Computed values

According to DFT (r2SCAN), orthorhombic CaFe₅Si₃ [Cmcm] has a site moments (Ca) of -0.05 μB. At the DFT (r2SCAN) level, tetragonal Sc₆MgHf [P4/mmm] shows a site moments (Hf) of 0.08 μB. At the r2SCAN+rVV10 level, cubic Cs₄KPu₃Cl₁₂ [Im3̄m] shows a site moments (Pu) of 5.15 μB. At the r2SCAN+U+rVV10 level, trigonal Cs₃CaCr₂Br₉ [P3̄m1] shows a site moments (Cr) of 3.69 μB.